Computed values

1. MnHfSi2Se6 (R3): HSE06+D3 volume 22.7 Å³/atom
2. As4 Ga2 Ge1 Hg1 (I-42m, no. 121), temperature: 300, grain: 50, mass of: Ge, mass: 28.1: Boltzmann equation in PET-MAD, on a structure that the potential relaxed and DFT didn't, with Ge's mass set to 28.1 mean lattice thermal conductivity in grains of 50 nm at 300 K by the Boltzmann equation in a learned potential, with one element's mass changed 3.06 W/(m K)
3. Ta2V3Ge (R-3m): DFT-r2SCAN volume 14.9 Å³/atom
4. Ba1 La1 O9 Si3 Tl1 (P-1, no. 2): r2SCAN, of the electrons alone, at long wavelengths refractive index 1.804, birefringence 0.038